First-principles data

Within r2SCAN+rVV10, P4/mmm CoPt(100) on a Cmcm NaAlF4(010) substrate (remark: this method failed a lab check: work of separation) is found to have an interfacial work of separation of 0.580 J/m².

Within r2SCAN+rVV10 with HSE06 band edges, R-3c RhF3(01-12) on C2/c Nb2O5(100) is found to have a VBO (RhF3 relative to Nb2O5) of 0.767 eV and a CBO (RhF3 relative to Nb2O5) of -0.137 eV.

Within r2SCAN+rVV10, a WSeS/ZrS2 van der Waals heterostructure is found to have an interlayer adhesion energy of 15.6 meV/Å^2, a vertical distance between the layers of 3.34 angstrom and an interface dipole of -0.0527 eV.

Within r²SCAN, zinc orthosilicate phase II is found to have a B_0 of 150 GPa.